third transition state in the aqueous cleavage of the Ge-O bond of GeF3-OSiH3 (a cluster model of SiGe's oxide) by F⁻, 3 further explicit waters, etchant at 1 mol/L, associative path; at this point: 2 H transfers
functional: ωB97M-V/SMD//B3LYP-D4
Ge-O WBO (bond to leaving group): 0.45
intrinsic atomic orbital (IAO) charge on the Ge center: 1.82 e
IAO charge on the leaving O: -0.90 e

an adlayer of atomic N on Al-terminated NiAl(100), 1.0 nm² cell
functional: optB88-vdW//rev-vdW-DF2
remark: not checked against measurements; the surface itself rearranges
average formation energy per adsorbate at a coverage of 12.1 nm⁻², relative to gas-phase N2: -1.63 eV
average formation energy per adsorbate at a coverage of 13.1 nm⁻², relative to gas-phase N2: -1.49 eV

copper dialuminide (CuAl2) [I4/mcm, #140], Ga_Al
functional: DFT (r2SCAN)
remark: not checked against measurements
dissolution energy of Ga with elemental bulk Ga and Al as reference states: 0.23 eV

water-solvated [BiCl3(H2O)3] complex, oct., spin mult. 1
functional: B3LYP-D4/C-PCM with 12 explicit outer waters
mean length of the Bi–Cl bonds: 2.680 angstrom
mean bismuth–oxygen distance for inner-sphere water ligands: 2.550 angstrom
number of hydrogen bonds donated to outer-sphere water molecules: 6
number of hydrogen bonds donated to the solute by outer-shell water molecules: 6

the gas-phase reaction Sc(NEtMe)3 + H2O → Sc(NEtMe)2(OH) + HNEtMe
functional: r2SCAN-D4//PBE0-D3(BJ)
remark: not checked against measurements
298 K reaction enthalpy: -70.7 kJ/mol

Sr + Mo system (two neutral atoms in free space), lowest-energy electronic solution found, head-on encounter, energy as E_CM
functional: scalar-relativistic Hartree-Fock
remark: not checked against measurements
closest-approach distance at 1 eV: 2.783 angstrom
closest-approach distance at 3 eV: 2.334 angstrom
closest-approach distance at 10 eV: 1.826 angstrom
closest-approach distance at 30 eV: 1.484 angstrom
closest-approach distance at 100 eV: 1.172 angstrom
closest-approach distance at 300 eV: 0.914 angstrom

unimolecular decomposition of CH2FCHF2(g) to CHF2CH2(g) and F(g), parent molecule: 1,1,2-trifluoroethane
functional: CCSD(T)//ωB97X-D3(BJ)
remark: not checked against measurements
BDE at 0 K: 4.73 eV

single copper adatom on copper (100) with palladium on a quarter of the top-layer lattice sites
functional: r2SCAN+rVV10
remark: this method missed its lab check on metal adatoms; the added element's arrangement is assumed
E_b of the adatom relative to the free atom (negative = bound): -3.413 eV

SiCl4 adsorbed on bare C54-TiSi2(001), coverage 0.64 per nm², intact
functional: r2SCAN+rVV10
remark: the thin slab distorts; the surface is metastable, as it has a lower form; at best metastable, as a reacted form is lower in r2SCAN+rVV10
distortion energy of the surface on adsorption: 0.05 eV
adsorbate deformation energy: 0.06 eV
interaction energy between the deformed adsorbate and the deformed surface: -0.84 eV
nonlocal dispersion contribution to the adsorption energy: -0.40 eV
change in zero-point energy upon adsorption: 0.01 eV
highest-frequency harmonic mode of the adsorbate: 615 cm-1

aqueous Si-N scission with F⁻ as the etching species (Si(NH2)3-N(CH3)2 cluster for SiCN), associative attack at 1 molar etchant, with 3 more water molecules included explicitly
functional: r2SCAN-D4/SMD//B3LYP-D4
remark: this method missed its lab check; the change with temperature is unreliable; ωB97M-V's Si-N barriers are far below those from measured etch rates
base-10 logarithm of the per-bond Eyring rate in s⁻¹ at 80 °C and an etchant concentration of 1 mol L⁻¹: 1.5

Re2Al [I4/mmm, #139], substitutional N (N_Al) in the off-centre configuration
functional: PBEsol + defect scattering theory
remark: not checked against measurements
Tr(Δρ_0)/(3c) (c → 0): 21.7 μΩ cm per at.%

amorphous InGaZnO4 cooled from the melt at 270 K/ps, O atom (bonded to 1 In, 1 Ga and 1 Zn at 1.81 to 2.16 Å), quenched, defect-free, sample ID 5
functional: r2SCAN with semicore states
remark: such values missed their lab check; a learned potential made the glass; the sign means little, as η is near 1
C_Q (e²qQ/h) of ¹⁷O: 4.05 MHz

the reaction CH2NH2* → CHNH2* + H* on Al/Sc-terminated Al3Sc(111)
functional: harmonic transition-state theory on r2SCAN+rVV10//rev-vdW-DF2
remark: the same calculation in rev-vdW-DF2 missed its lab check on barriers
log10(k_1/s⁻¹), forward step, T = 200 °C: 1.8
log10(k_1/s⁻¹), forward step, T = 300 °C: 3.8
log10(k_1/s⁻¹), forward step, T = 400 °C: 5.1
log₁₀(k_−1/s⁻¹), reverse step, per site with θ = 1 for each reacting adsorbate, T = 300 °C: 0.7

Si + Sc system (two neutral atoms in free space), lowest-energy electronic solution found, head-on encounter, energy as E_CM
functional: scalar-relativistic CCSD(T)
remark: not checked against measurements
closest-approach distance at 1000 eV: 0.4351 angstrom
closest-approach distance at 3000 eV: 0.2786 angstrom

hydroxylated (0001) surface of α-Al2O3 at a bridging OH coverage of 15.3 nm⁻², band of the O-H stretch of hydrogen-bonded OH bonded to two Al and Hf (2 modes per cell) at the reacting site before the step O-H* + O-HfCl3* → (O)2HfCl2* + HCl (earlier: HfCl4 binds at O-H and loses Cl as HCl), 1.4 nm² surface cell
functional: DFT-PBEsol
remark: such values missed their lab check in r2SCAN+rVV10
intensity-weighted band centre (harmonic): 3169 cm-1

gaseous FeBr(CO)3, name: bromotricarbonyliron
functional: r2SCAN-D4//ωB97X-D3(BJ)
remark: not checked against measurements
VDE of the anion: 3.32 eV

O + Cs system (two neutral atoms in free space), lowest electronic state found, classical scattering, repulsive part of the potential, vs. center-of-mass energy
functional: scalar-relativistic r2SCAN
remark: not checked against measurements
elastic momentum-transfer cross section Q_m at 100 eV: 3.17 Å²
elastic momentum-transfer cross section Q_m at 300 eV: 1.93 Å²
elastic momentum-transfer cross section Q_m at 1000 eV: 0.934 Å²
elastic momentum-transfer cross section Q_m at 3000 eV: 0.428 Å²

tantalum(III) nitride (TaN) [P-6m2, #187], F bound to the Ta vacancy
functional: r2SCAN+rVV10 on rescaled r2SCAN geometries
remark: not checked against measurements
base-10 logarithm of the number of vacancies per host atom needed to bind half of the fluorine atoms at 100 °C: -48.4
base-10 logarithm of the number of vacancies per host atom needed to bind half of the fluorine atoms at 400 °C: -27.3
base-10 logarithm of the number of vacancies per host atom needed to bind half of the fluorine atoms at 800 °C: -17.5

OH-terminated amorphous SiO2 (4.1 OH nm⁻²), C atom (in a molecule with no bond to the surface; bonded to 3 H and C) of intact adsorbed acetic acid, coverage = 0.69/nm2
functional: PBEsol ΔSCF on r2SCAN+rVV10 geometries
remark: not checked against measurements; one small patch, and a learned potential made the glass; the surface is metastable, as it has a lower form
chemical shift ΔE_b of the carbon 1s binding energy relative to carbon bonded to 3 hydrogen atoms and to carbon in AcOH vapour: -0.48 eV

4H-SiC [P63mc], Mn on Si's site, 4H polytype, charge 0, spin 3/2, on the hexagonal site of Si, about C3v symmetry, nucleus: Mn with 4 C at 1.96 to 2.00 Å, part of the defect and with the most spin
functional: hybrid DFT (HSE06)
remark: not checked against measurements; may be spin-contaminated
nuclear quadrupole coupling constant of ⁵⁵Mn: -94.9 MHz
η_Q: 0.00

aqueous-phase scission of the germanium–silicon bond in GeH2(SiH3)-SiH3 (a molecular model for SiGe) by HCl, explicit solvation by 3 extra waters, 1 molar etchant in preassociated form, direct channel, not via an adduct
functional: ωB97M-V/SMD//B3LYP-D4
remark: this method missed its lab check; the change with temperature is unreliable; ωB97M-V's barriers for Ge and SiGe are far above those from measured etch rates
free energy of activation ΔG_act (80 °C, max. rise from reactants or any prior minimum): 159.5 kJ/mol
log10 of the Eyring rate constant per bond (s⁻¹) at 80 °C and 1 M preassociated etchant: -10.7

intermediate in the aqueous cleavage of the Ge-N bond of Ge(OH)3-NHGe(OH)3 (a cluster model of the oxidised surface of a nitride of Ge) by HCl, 3 further explicit waters, etchant at 1 mol/L, its parts already together, associative path; at this point: adduct
functional: ωB97M-V/SMD//B3LYP-D4
Ge-N WBO (bond to leaving group): 0.48
intrinsic atomic orbital (IAO) charge on the Ge center: 1.59 e
IAO charge on the leaving N: -0.89 e
WBI of the newly formed Ge–Cl bond: 0.61

polar o-phase (Pca21) ZrO2 (100) film with 6 layers of metal ions and vacuum on both sides, c-axis polarization, NH-for-O substitution on both sides of the slab (1 per side, cell area 26 Å²)
functional: r2SCAN on r2SCAN+rVV10 geometries
remark: not checked against measurements; sensitive to the arrangement of H
absolute vacuum-level difference between the two surfaces: 0.00 eV

Al_i in amorphous TeO2, total cell charge +3, mean over cells of the lowest-energy site
functional: DFT (r2SCAN)
remark: a learned potential made the glass
net Bader charge of Al: 2.58 e
net magnetic moment (spin): 0 μ_B

stack of α-In2Se3 (fourfold side down), α-In2Se3 (fourfold side up) and α-In2Se3 (fourfold side down) (bottom to top) in AbBcA CaBbC AbBcA stacking, stacking written from the bottom layer up, anion sites capitalized
functional: r2SCAN+rVV10
remark: not checked against measurements
perpendicular separation of neighbouring atomic planes across the gap between layers 1 and 2 from the bottom: 3.122 angstrom
perpendicular separation of neighbouring atomic planes across the gap between layers 2 and 3 from the bottom: 3.089 angstrom

the aqueous cleavage of the Si-O bond of SiF-O at a corner of the cage Si4O6, whose other corners bear H (a cluster model of SiO2) by HF, 3 further explicit waters, etchant at 1 mol/L, associative path
functional: ωB97M-V/SMD//B3LYP-D4
remark: this method missed its lab check
relative electronic energy of the pre-reactive complex (separated reactants set to zero): -23.9 kJ/mol
electronic energy of the first saddle point (Si–F bond making with H transfer) relative to the separated-reactant asymptote: -10.6 kJ/mol
relative electronic energy of the adduct intermediate (separated reactants set to zero): -52.2 kJ/mol
E_elec(TS2, Si–O breaking and H transfer) − E_elec(separated reactants): -40.6 kJ/mol
E_el(product complex) − E_el(separated reactants): -104.3 kJ/mol

Si nitride Si-N bond cleavage by OH⁻ (Si(NH2)(OH)2-NHSiH3 cluster, aqueous phase), associative attack at 1 molar etchant, with 3 more water molecules included explicitly
functional: LC-ωPBE-D3(BJ)/SMD//B3LYP-D4
remark: this method missed its lab check
Gibbs free energy change for forming the third intermediate (adduct) from the isolated reactants at 25 °C: -2.6 kJ/mol
ΔG(separated reactants → adduct Int4) at 25 °C: 43.0 kJ/mol
relative Gibbs energy of the post-reaction complex (25 °C, separated reactants as zero): -24.1 kJ/mol

reaction HF + SiH2(OH)(SiH2SiH3) → SiH2F(OH) + Si2H6 in aqueous solution, undissociated species, c = 1 mol/L, pure H2O as implicit solvent only
functional: ωB97M-V/C-PCM//B3LYP-D4
remark: checked against only a few measurements
ΔG of reaction (25 °C): -150.9 kJ/mol

CHNCHC(a) → CCHNC(a) + H(a) on CoSi(100)-Co/Si
functional: harmonic transition-state theory on r2SCAN+rVV10//rev-vdW-DF2
remark: the same calculation in rev-vdW-DF2 missed its lab check on barriers; the slab's lower magnetic state isn't used
log10(k_1/s⁻¹), forward step, T = 200 °C: 3.1
log10(k_1/s⁻¹), forward step, T = 300 °C: 5.0
log10(k_1/s⁻¹), forward step, T = 400 °C: 6.4
log₁₀(k_−1/s⁻¹), reverse step, per site with θ = 1 for each reacting adsorbate, T = 300 °C: 8.8

elemental silicon-I, Cl_Si, charge +2, spin 1/2, about C2v symmetry, nucleus: Si with 3 Si at 2.33 to 2.35 Å and 1 Cl at 2.47 Å, 4.42 Å from the atom with the most spin, mean of 2 alike
functional: hybrid DFT (HSE06)
remark: the isotropic part lacks core polarization
isotropic hyperfine constant a(²⁹Si): -10.5 MHz
anisotropic ²⁹Si hyperfine constant b (A∥ = a + 2b): -8.01 MHz

the aqueous conversion of [Ga(OH)3(H2O)2] (trigonal bipyramidal, singlet) to [Ga(OH)3(H2O)] (tetrahedral, singlet), balanced by liquid water
functional: ωB97M-V/SMD//B3LYP-D4 with 12 explicit outer waters and a learned potential's vibrations
remark: not checked against measurements; unsure by about 10 kJ/mol
Gibbs energy change under standard-state conditions at 25 °C: 11.0 kJ/mol

In-Ga-O in the amorphous phase (In:Ga at. ratio 1:2), H atom (neighbours Ga at 1.72 Å (which has 4 O), Ga at 1.82 Å (4 O); nearest O at 2.31 and 2.41 Å) at an O vacancy holding one H (charge +1; as H on metal; the missing O was bonded to 4 Ga; nearest metals Ga at 1.8 Å, Ga at 2.0 Å, Ga at 2.2 Å, Ga at 2.2 Å and Ga at 3.3 Å)
functional: LAK on r2SCAN geometries
remark: such values missed their lab check, which had only other elements; a learned potential made the glass
²H quadrupole coupling C_Q (eQV_zz/h): -0.041 MHz
asymmetry parameter η of the electric field gradient tensor: 0.61